First-principles data

KNbO3 (Pm), Zn substituting for Nb, 1 in 8 by DFT-PBEsol => lattice constant a 3.996 angstrom, unit-cell edge length b 3.996 angstrom, cell length c 4.024 angstrom, average distance from the impurity site to the 6 nearest atoms 2.070 angstrom, relative change in volume per atom -0.116 %
Sr2ZnPAs (No. 11), (100) facet, thickness t = 7.0 Å by HISS => calculated E_g 1.33 eV
Ba2CuGa3Ge4 (No. 21), Ga-site In (InGa) (4-fold site), 1 of 9 replaced by SevenNet-0 (machine-learned potential) => energy of substitution 0.21 eV
FePt2Zn (No. 123), Fe-site Mn (MnFe), 1 of 8 replaced by DFT (r2SCAN) => energy of substitution -0.64 eV
In3AlGa2As3Sb3 (P31m) by SevenNet-l3i5 (machine-learned potential) => formation enthalpy -0.22 eV atom⁻¹
Sc3Sb2Te (No. 194), neutral antisite Te on the Sc sublattice (TeSc) (next to 6 Sb), relative to the pure elements, supercell of 48 atoms by DFT-PBEsol => formation enthalpy 4.52 eV
YbMn2Ge2 (No. 139), (100) facet, thickness t = 3.9 Å by HISS (remark: doubtful) => work function φ 4.14 eV
Lu2Te3 (No. 148), (11-20) facet, thickness t = 14.6 Å by DFT-PBEsol => surface energy γ 0.61 J m⁻²
Cu11Al (P-62m), (10-10) surface, 3.8 Å film by DFT (r2SCAN) (remark: doubtful) => work function φ 4.42 eV
Sr2Pd2Ga, (100) film, about 10 Å thick (on the ordered crystal's own axes) by DFT-PBEsol => density of states within about 0.2 eV of the Fermi energy 0.513 states/eV per atom
Pd5Se2 (No. 2), Se-site P (PSe), 1 of 8 replaced by hybrid DFT (HSE06) (remark: doubtful: it includes the strain energy of another functional's geometry) => energy of substitution -1.09 eV
Fe4Rh5Zn (P4/mmm), (110) surface, 6.3 Å film by hybrid DFT (HSE06) => magnetization M 1.85 Bohr magnetons per atom
Mg2CdS2Se (No. 36) by SCAN => strong-absorption onset (α = 10 μm⁻¹) 3.972 eV, reflectance at 589 nm 15.42 %, index of refraction n for 589 nm light 2.293, Im(ñ) at 589 nm 0.000, index of refraction n for 193 nm light 2.432, Im(ñ) at 193 nm 1.392
Fe6Co3Pt4Ni3 (Cmmm), Ga substituting for Co (next to 8 Fe and 4 Pt), 1 in 6 by DFT (r2SCAN) => lattice constant a 7.488 angstrom, unit-cell edge length b 7.283 angstrom, cell length c 7.396 angstrom, average distance from the impurity site to the 12 nearest atoms 2.679 angstrom, relative change in volume per atom 0.510 %
InGaAl2P2As2 (Cm) by DFT-PBEsol => effective mass of electrons 0.17 m_e
CsHO (No. 36) by DFT-PBEsol => incompressibility 24 GPa
Li2SrSnSe4 (No. 121), (100) facet, thickness t = 7.0 Å by HISS+SOC => calculated lowest direct bandgap 3.470 eV
PtAu5Ag4 (P4/mmm) by DFT-PBEsol => average volume per atom 16.6 Å³/atom
WNi6Cu5 (No. 65) by DFT (r2SCAN) => ρ_calc 10.48 g/cm³, mean nearest-neighbor separation 2.473 angstrom, lattice constant a 3.643 angstrom, unit-cell edge length b 10.89 angstrom, cell length c 6.818 angstrom, average distance from Ni to its 12 nearest neighbors 2.519 angstrom
K2NiF6 (Fm-3m), (110) surface, 11.4 Å film by r2SCAN+rVV10 => electron affinity (EA) 6.42 eV
AgInHfS3 (No. 63), (110) facet, thickness t = 3.5 Å by MS0 => valence band maximum below the vacuum level 4.62 eV
Nb4Ga2BC (No. 162) by DFT (r2SCAN) => average volume per atom 14.8 Å³/atom
hafnon (HfSiO4), Hf-site Re (ReHf), 1 of 8 replaced by DD-r2SCANH (remark: doubtful) => calculated widest gap in the density of states around E_F 3.722 eV; vs expt.: undoped HfSiO4 (amorphous): band gap = 6.0 eV
Sc2CrH6 (Fm-3m), neutral Li interstitial, 36-atom cell by DFT (r2SCAN) => maximum change in position of a host atom 0.310 angstrom